Simulation summary

When Co2GaGe2 (P-3m1, No. 164) is calculated with DFT (r2SCAN), the mass density is 8.23 g/cm^3, the formation energy with respect to competing phases is 50 meV/atom, the atomisation energy per atom is 4.08 eV atom⁻¹ and the electronic DOS g(EF) is 0.30 per eV per atom.
We ran r2SCAN+rVV10 on HgInAsSe (R3m, No. 160) and found that its mass density is 6.83 g/cm^3, its formation energy with respect to competing phases is 24 meV/atom and its atomisation energy per atom is 2.61 eV atom⁻¹.
We ran DFT (r2SCAN) on CaRh6Si3Sb (P-6m2, No. 187) and found that its mass density is 8.47 g/cm^3, its formation energy with respect to competing phases is 79 meV/atom, its atomisation energy per atom is 5.46 eV atom⁻¹ and its electronic DOS g(EF) is 0.31 per eV per atom.
We ran r2SCAN+rVV10 on Ag2HgGeSe2S2 (C2, No. 5) and found that its mass density is 6.07 g/cm^3, its formation energy with respect to competing phases is 19 meV/atom and its atomisation energy per atom is 3.09 eV atom⁻¹.
When Hf2Si (I4/mcm) is calculated with DFT (PBEsol), the mass density is 11.73 g/cm^3, the formation energy with respect to competing phases is -67 meV/atom and the electronic DOS g(EF) is 0.43 per eV per atom. Experiment gives it a density of 11.7 g/cm³ (C16, X-ray density).
When BaCu2O2 (I4_1/amd, No. 141) is calculated with DFT (r2SCAN), the mass density is 5.98 g/cm^3, the formation energy with respect to competing phases is -4 meV/atom and the atomisation energy per atom is 4.60 eV atom⁻¹.
We ran DFT (r2SCAN) on NbSbO4 (Pbcn) and found that its mass density is 5.53 g/cm^3, its formation energy with respect to competing phases is 206 meV/atom and its atomisation energy per atom is 5.49 eV atom⁻¹. In the lab, NbSbO4 (stibiocolumbite, Pna21) shows a density of 5.68 g/cm³ (calculated from unit cell, X-ray).
We ran r2SCAN+rVV10 on Mg2CdSe3 (Cc, No. 9) and found that its mass density is 4.11 g/cm^3, its formation energy with respect to competing phases is 17 meV/atom and its atomisation energy per atom is 3.39 eV atom⁻¹.
We ran DFT (r2SCAN) on ScHf2B6 (P6/mmm) and found that its mass density is 8.69 g/cm^3, its formation energy with respect to competing phases is -10 meV/atom, its atomisation energy per atom is 7.02 eV atom⁻¹ and its electronic DOS g(EF) is 0.15 per eV per atom.
When LaBi3Te6 (P21/m) is calculated with r2SCAN+rVV10, the mass density is 7.14 g/cm^3 and the atomisation energy per atom is 3.34 eV atom⁻¹.
We ran DFT (r2SCAN) on InTe3 (P2_1/m, No. 11) and found that its mass density is 6.51 g/cm^3, its formation energy with respect to competing phases is 111 meV/atom, its atomisation energy per atom is 2.48 eV atom⁻¹ and its electronic DOS g(EF) is 0.30 per eV per atom.
We ran r2SCAN+rVV10 on Rb2Ca2Si3O9 (Pc) and found that its mass density is 3.12 g/cm^3, its formation energy with respect to competing phases is -2 meV/atom and its atomisation energy per atom is 5.93 eV atom⁻¹.